First-principles data

When the band of the Si-O stretch of OH bonded to Si (mixed with the bend of OH bonded to Si; motion of the slab's own bonds; 8 modes per cell) at the reacting site before the step In-O-H* + HfCl4 → In-O-HfCl3* + HCl (earlier: InMe3 binds at O-H and loses Me as CH4, then H2O replaces the grafted group's Me with OH, releasing CH4 (twice)) on α-cristobalite SiO2(101) slab bearing 4.9 single silanols (≡Si-OH) per square nanometer of surface (in-plane cell area of 1.6 nm²) is calculated with DFT-PBEsol (remark: such values missed their lab check in r2SCAN+rVV10), the intensity-weighted ⟨ν̃_harm⟩ is 938 1/cm.
When outward diffusion of B at the Cu(110) surface (1.8 B atoms/nm², from its most stable site up to 2.15 Å deep to that on the surface) is calculated with r²SCAN+rVV10 + harmonic transition-state theory on rescaled rev-vdW-DF2 geometries and vibrations (remark: not checked against measurements; a host atom moved far off its site; the saddle leads to a state with a displaced host atom), the log10 k (k in s⁻¹) at 200 °C is 10.6, the log10 k (k in s⁻¹) at 300 °C is 11.0 and the log10 k (k in s⁻¹) at 400 °C is 11.3.